{"compound": "gallium arsenide (110)/nickel interface", "method": "r2SCAN with HSE06 band edges", "remark": "this method failed a lab check: a barrier's change between two contacts on one III–V crystal; this method failed a lab check: a barrier's change between two nitrides or other such compounds on Si or Ge", "Schottky barrier height for electrons [eV]": 0.56, "Schottky barrier height for holes [eV]": 0.66, "expt.": "Ni on GaAs: Schottky barrier for electrons 0.79 eV ((110) face, 300 K, n-type, chemically etched surface, I-V), Schottky barrier for holes 0.62 eV (single crystal, (100) face, p-type, I-V)"}
{"compound": "tetragonal dizirconium silicide (101)/hexagonal gallium nitride (10-10) interface", "method": "r2SCAN+rVV10 with HSE06 band edges", "remark": "this method failed a lab check: a barrier's change between two metals on one substrate", "Schottky barrier height for electrons [eV]": 0.95, "Schottky barrier height for holes [eV]": 2.25}
{"compound": "Hf0.9Si0.1O1.45N0.36 on a silicon substrate", "method": "r2SCAN with hybrid band edges", "remark": "a learned potential made the glass; this method failed its lab check", "electron barrier from Si into Hf0.9Si0.1O1.45N0.36 [eV]": 1.272, "hole barrier from Si into Hf0.9Si0.1O1.45N0.36 [eV]": 2.552}
{"compound": "germanium(001)/ErGa2 interface", "method": "r2SCAN with HSE06 band edges", "remark": "this method failed its lab check; 4f levels left out", "Schottky barrier height for electrons [eV]": 0.34, "Schottky barrier height for holes [eV]": 0.31}
{"compound": "nickel monoaluminide (110)/1L-HfSe2", "method": "r2SCAN+rVV10 with HSE06 band edges", "remark": "this method failed a lab check: a barrier's change between two contacts, against spectra", "Schottky barrier height for electrons [eV]": 0.304, "Schottky barrier height for holes [eV]": 0.832}
{"compound": "Si in place of Ge at the interface of NiGe(001) on Ge(001)", "system": "1.03×10¹⁴ per cm²", "method": "HSE06", "remark": "the Fermi level reaches a band edge; an idealized interface; the same calculation in r2SCAN failed its lab check", "electron barrier height [eV]": 0.72, "hole Schottky barrier height [eV]": 0.02}
{"compound": "gallium nitride (10-10)/TiPdGe interface", "method": "r2SCAN with HSE06 band edges", "remark": "this method failed its lab check", "Schottky barrier height for electrons [eV]": 0.83, "Schottky barrier height for holes [eV]": 2.32}
{"compound": "cubic Ti3AlC(111)/monoclinic InGa3N4(010) [wurtzite (11-20)] interface", "method": "r2SCAN+rVV10 with HSE06 band edges", "remark": "this method failed a lab check: a barrier's change between two metals on one substrate", "Schottky barrier height for electrons [eV]": -0.11, "Schottky barrier height for holes [eV]": 2.29}